compound, space group, system, method, volume [Å³/atom]
ZrTl2Ga, I4/mmm, -, HSE06 hybrid DFT, 21.7
tetragonal Ge1 Mn2 W1, P4/mmm, +0.75% biaxial strain in the (001) plane, r²SCAN-L, 12.8